DFT results

[HSE06 ΔSCF on r²SCAN+rVV10 geometries] hydroxylated β-Ga2O3(010) (5.8 terminal OH/nm², 5.8 bridging OH/nm²), Ga atom (in C2H6GaO; bonded to O and C, and to 2 O of the surface) of the adsorbed product of the step O-GaEt2* + H2O → O-GaEt(OH)* + C2H6 (earlier: GaEt3 binds at O-H and loses Et as C2H6), surface coverage 0.73 nm⁻² (remark: its lab check passed, but had no case like this; the product may have lower forms): core-level Ga 2p3/2 binding-energy shift (relative to the substrate's own line) = 0.30 eV
[HSE06 ΔSCF on r²SCAN+rVV10 geometries] bare GaN(10-10), surface Ga atom (bonded to 3 N, and to F of the adsorbate; 0.1 Å above the adsorbate-free surface's top heavy atom; one of 2 alike) beside reacted SF6 (split into F3S (on N), F (on N) and 2 × F (on Ga)), coverage 1.01 per nm² (remark: its lab check passed, but had no case like this; other products may be lower): core-level Ga 2p3/2 binding-energy shift (relative to the substrate's own line) = 0.50 eV